Computed values

HSE06 hybrid DFT run on 4H-silicon carbide (space group P63mc), Mo atom occupying a Si lattice site (Mo_Si), 4H polytype, charge +1, spin 1/2, on the quasi-cubic site of Si, about Cs symmetry, nucleus: C with 3 Si at 1.88 to 1.91 Å and 1 Mo at 1.98 Å, 1.98 Å from the atom with the most spin, mean of 2 alike finished: smallest-magnitude principal value of the ¹³C hyperfine tensor = -9.43 MHz, A(¹³C) principal value (second largest in magnitude) = -14.6 MHz, ¹³C hyperfine principal value Azz (largest in magnitude) = -16.7 MHz, core-polarization correction to the ¹³C Fermi-contact hyperfine coupling = 1.13 MHz
HSE06 hybrid DFT run on diamond (carbon), vacancy-vacancy pair (V_C–V_C), charge -1, spin 1/2, about Cs symmetry, nucleus: C with 3 C at 1.50 Å, 2.64 Å from the atom with the most spin (remark: may be spin-contaminated) finished: smallest-magnitude principal value of the ¹³C hyperfine tensor = 212 MHz, A(¹³C) principal value (second largest in magnitude) = 213 MHz, ¹³C hyperfine principal value Azz (largest in magnitude) = 349 MHz, core-polarization correction to the ¹³C Fermi-contact hyperfine coupling = -49.4 MHz